DFT results

DFT-HSE06 gives interstitial C near the interface of HfO2/SiO2 on Si(001) (model 2) (0.1 Å into the amorphous SiO2 from interface 3, the second interface of SiO2 with HfO2, bonded to 2 O + 1 Si at charge +2, bonded to 1 Hf + 1 O + 1 Si at charge -1) (remark: one site in one model; includes a wider rearrangement of the stack; this method missed its lab check) a 0/-1 trap level above the silicon valence band edge of 1.13 eV, a separation of the Si conduction-band bottom from the 0/-1 charge-state transition level, E_CBM − ε of 0.00 eV, an E_t − E_v (0/-1), a-HfO₂ of 3.87 eV, an energy from the 0/-1 transition level up to the amorphous HfO₂ CBM of 1.68 eV, an E_t − E_v (0/-1), a-SiO₂ of 4.71 eV and an energy from the 0/-1 transition level up to the amorphous SiO₂ CBM of 2.76 eV.